First-principles data

With SevenNet-0 (machine-learned potential), we obtain for AsP$_{3}$Sc$_{8}$Se$_{4}$ (R$\bar{3}$m, no. 166) a bulk elastic modulus of 82 GPa. With DFT-LDA, we obtain for CoMnS$_{3}$ (P2$_{1}$/m, no. 11) a net magnetization of 0.45 μB per atom. With HISS, we obtain for a thin film exposing the (100) face of CuFePd$_{2}$ (~8 Å slab cut parallel to the {110} planes of the tetragonal parent structure) a vacuum work function of 4.61 eV. Calculations on Ag$_{2}$Au$_{3}$In$_{2}$(100) surface (C2/m, no. 12) (film thickness 5.9 Å) with BEEF-vdW yield a DOS near E$_{F}$ (about ±0.2 eV) of 0.475 states/eV per atom. With BLYP, we obtain for Ir$_{2}$LaTa$_{2}$ (I4/mmm, no. 139) (remark: doubtful: it includes the strain energy of another functional's geometry) an enthalpy of formation of -0.72 eV/atom. Calculations on a neutral vacancy on the carbon sublattice in AlCZr$_{3}$ (Cmcm, no. 63) (30-atom supercell, referenced to the pure elements) with HSE06 hybrid DFT (remark: doubtful: it includes the strain energy of another functional's geometry) yield a formation enthalpy of 2.79 eV. Calculations on the (110) face of cerium disilicide (CeSi$_{2}$) (I4$_{1}$/amd, no. 141) (film thickness 5.7 Å) with DFT (PBEsol) yield a surface formation energy of 1.19 J m⁻². With MACE-MPA-0 (machine-learned potential), we obtain for an indium-on-cadmium substitution (site 1 of 4) in Cd$_{6}$S$_{5}$Se (R3, no. 146) (1 out of 12) a substitution energy E$_{sub}$ of 0.46 eV. Calculations on CuGa$_{2}$Te$_{4}$ (I$\bar{4}$2m, no. 121) with r2SCAN meta-GGA yield an enthalpy of formation of -0.31 eV/atom. With DFT (PBEsol), we obtain for In substituting for Ti in Ba2TiO4 (P21/c) (1 in 4) a net magnetic moment of the simulation cell (spin only) of 0.999 μ_B and a maximum local spin moment of 0.437 μ_B. Calculations on Lu substituting for Sn in IrSn (P-3m1) (1 in 18) with r2SCAN meta-GGA yield a lattice constant a of 3.993 angstrom, a c-axis lattice parameter of 5.650 angstrom, a ⟨d⟩ from the doped site to its 6 NNs of 2.823 angstrom and a lattice volume change on a per-atom basis of 0.475 %. With HSE06 hybrid DFT, we obtain for a phosphorus-on-sulfur substitution in AgCo$_{2}$S$_{4}$ (I4$_{1}$/amd, no. 141) (1 out of 16) a substitution energy E$_{sub}$ of 0.77 eV.